Calculated properties

* the reaction Ta(HN(CH3)2)(NH)* → Ta(NH)* + HN(CH3)2* on N-terminated ε-TaN(10-11): rev-vdW-DF2 (remark: the barrier may be too low, as DFT didn't follow the whole path; the barrier may be far too high, as the path may not begin at the reactant's lowest pose) Ta-N bond length in the transition state (breaking bond) 2.99 Å, imaginary frequency of the transition state (magnitude, rigid slab) 82 cm⁻¹, net QTAIM charge on the adsorbate in the transition state 0.54 e, zero-point energy contribution to the forward activation barrier -0.04 eV